Calculated properties

r2SCAN run on Ba3CaMoO7 (space group #4) finished: theoretical Kane energy E_P of the lowest direct interband transition = 0.00 eV